Ti5Rh4Pd (space group P4/mmm), (101) surface, 11.5 Å film by SOGGA → electronic DOS in a window of about ±0.2 eV centered on the Fermi energy 0.977 states/eV per atom